Simulation summary

Ti₆CBi (No. 166) | r2SCAN | unscreened plasma energy of free electrons 2.48 eV | least unscreened plasma energy over polarisations 2.17 eV | lowest plasmon 16.77 eV | sunlight absorbed by an opaque piece 45 % | daylight through a 10 nm film 18 % | width of hyperbolic range 0.00 eV
K4Pa3UTe8 (R-3m) | r²SCAN+rVV10 | sizes of spin moments (with spin-orbit coupling, Pa) 1.38 μB | sizes of spin moments (with spin-orbit coupling, U) 2.64 μB
CaMnTe₂ (No. 164) | r²SCAN+rVV10 | sizes of spin moments (with spin-orbit coupling, Mn) 4.49 μB
NaGaWO₅ (No. 15) | r2SCAN | nearest neighbours (Ga–O) 1.82 Å | nearest neighbours (W–O) 1.89 Å | nearest neighbours (Na–O) 2.40 Å
Ba2GaGeAs (P21/m) | r²SCAN+rVV10 | formation energy -0.87 eV/atom
VFe₂Co (No. 216) | r2SCAN | states at the Fermi level per eV per atom of its element (V 3d) 1.10 | states at the Fermi level per eV per atom of its element (Fe 3d) 0.24 | states at the Fermi level per eV per atom of its element (Co 3d) 0.20
Zr₂CuIn (No. 139) | r2SCAN | volume 19.4 Å³/atom
NbNi6Ga (P4/mmm) | r2SCAN | plasma frequency 2.33 eV | rms Fermi velocity 3.64 ×10⁵ m/s | resistivity times mean free path 36.2 ×10⁻¹⁶ Ω m² | lowest plasma frequency 2.19 eV | highest plasma frequency 2.39 eV | resistivity times mean free path along best axis 34.4 ×10⁻¹⁶ Ω m²
H-LaBO₃ (No. 11) | r2SCAN | distance to the next valence band 0.37 eV
SrSeO₄ (No. 141) | r2SCAN | mean Bader basin volume (Sr) 16.5 Å³ | mean Bader basin volume (Se) 8.1 Å³ | mean Bader basin volume (O) 17.1 Å³
SrMg₃In₂ (No. 12) | r2SCAN | volume 27.5 Å³/atom
Y₂Au₄Zn₃In (No. 115) | r2SCAN | states at Fermi level with spin-orbit coupling 0.45 per eV per atom